DFT results

Task: estimate the DFT-PBEsol result for Al2 Ga1 In1 N4 [P3m1, No. 156].
Answer: m$_{e}$* 0.20 m_0

Q: What does DFT-PBE give for cubic CaTiO$_{3}$ [Pm$\bar{3}$m, No. 221] (at 1.5 GPa)?
A: The m$_{e}$* is 0.54 m_0.

Task: estimate the DFT-PBEsol result for S4 Se1 Zn5 [R3m, No. 160] (at 3 GPa).
Answer: m$_{e}$* 0.16 m_0

Task: estimate the DFT-r2SCAN result for Hf3 N4 O6 Zr3 [Cm, No. 8] (+0.75% shear strain between [001] and [100]).
Answer: m$_{e}$* 1.16 m_0

Q: What does GFN1-xTB (tight binding) give for Ge1 N8 Si5 [Pm, No. 6] (+1.5% biaxial strain in the (001) plane, other dimensions held)?
A: The m$_{e}$* is 0.94 m_0.

Task: estimate the DFT (LDA) result for K2 O6 Sb1 Ta1 [P4/mmm, No. 123] (remark: doubtful: the gap is so narrow that the bands may be inverted).
Answer: m$_{e}$* 0.21 m_0

Q: What does DFT (LDA) give for La2 Na2 O10 Sn3 [I4/mmm, No. 139]?
A: The m$_{e}$* is 0.27 m_0.

Task: estimate the DFT-PBEsol result for akimotoite (MgSiO$_{3}$) [R$\bar{3}$, No. 148].
Answer: m$_{e}$* 0.38 m_0

Task: estimate the mBJ result for Hf1 O6 Sn1 Sr2 [I4/m, No. 87].
Answer: m$_{e}$* 0.53 m_0

Task: estimate the DFT-PBE result for Pb2 S5 Te1 [C2/c, No. 15].
Answer: m$_{e}$* 0.31 m_0

Task: estimate the PBE+D3 result for B1 KBr.
Answer: m$_{e}$* 0.40 m_0
Experimentally, KBr (Fm-3m) has an electron mass of 0.7 m_e (polaron, cyclotron resonance).

Q: What does GLLB-SC give for Cd2 Se3 Zn1 [I$\bar{4}$m2, No. 119]?
A: The m$_{e}$* is 0.10 m_0.

Task: estimate the DFT-PBEsol result for ilmenite-type CdSnO$_{3}$ (+2.4% uniaxial strain along [0001]).
Answer: m$_{e}$* 0.16 m_0

Q: What does DFT-PBE give for a nanosheet of Mo2 S3 Te1?
A: The m$_{e}$* is 0.59 m_0.

Task: estimate the LAK result for Al4 As3 P1 [Pmm2, No. 25].
Answer: m$_{e}$* 0.33 m_0

Task: estimate the DFT-PBEsol result for Ba2 O6 Sn1 Zr1 [P4/mmm, No. 123].
Answer: m$_{e}$* 0.31 m_0

Q: What does DFT-PBEsol give for Al1 O6 Sc3 [R32, No. 155] (remark: doubtful)?
A: The m$_{e}$* is 5.41 m_0.

Q: What does r²SCAN+rVV10 give for B2 In1 N3 [Fmm2, No. 42] (on the lattice of GaB2N3)?
A: The m$_{e}$* is 0.40 m_0.

Task: estimate the optB88-vdW result for YScIn2N4 [Cm].
Answer: m$_{e}$* 0.13 m_0

Task: estimate the mBJ result for Mg1 Te3 Zn2 [Imm2, No. 44] (+3% biaxial strain in the (001) plane).
Answer: m$_{e}$* 0.19 m_0

Task: estimate the DFT-PBEsol result for Al1 O3 Sc1 [R32, No. 155] (+0.75% biaxial strain in the (11-20) plane).
Answer: m$_{e}$* 1.73 m_0

Task: estimate the SCAN result for O8 Ti3 Zr1 [P2, No. 3] (-0.8% uniaxial strain along [001]) (remark: doubtful).
Answer: m$_{e}$* 4.08 m_0

Q: What does DFT-PBEsol give for Ga1 In3 S6 [R3, No. 146] (-1.5% biaxial strain in the (0001) plane)?
A: The m$_{e}$* is 0.08 m_0.

Q: What does PBE+D3 give for natrite (Na$_{2}$CO$_{3}$) (+1% uniaxial strain along [001])?
A: The m$_{e}$* is 0.61 m_0.